{"formula": "MgPdPt6", "sg": "P4/mmm", "xc": "r2SCAN", "atomic volume [Å^3/atom]": 15.2}
{"formula": "zinc-blende Ge0.5Si0.5", "xc": "r2SCAN", "shear modulus [GPa]": 63.9, "Young modulus [GPa]": 153, "Poisson's ratio ν": 0.20, "crystallographic density D_x [g/cm³]": 3.92, "bulk modulus [GPa]": 84.4, "universal elastic anisotropy index": 0.26}
{"formula": "GeNbS3", "sg": "Pnma", "xc": "r²SCAN+rVV10", "ε_2^inter(0.5 eV)": 5.4, "ε_2^inter(0.75 eV)": 4.3, "ε_2^inter(1 eV)": 6.4, "ε_2^inter(1.25 eV)": 16, "ε_2^inter(1.5 eV)": 13, "ε_2^inter(2 eV)": 7.6}
{"formula": "F4 Pt1", "sg": "P212121, orthorhombic", "xc": "r2SCAN", "density-of-states mass of conduction electrons [m₀]": 8.4, "electron effective density of states (Nc) at 300 K [cm^-3]": 6.1e+20, "energy separation to the next conduction band [eV]": 0.00, "hole eff. mass [m₀]": 9.5, "hole DOS mass m_dh [m₀]": 11, "N_V (300 K) [cm^-3]": 8.5e+20}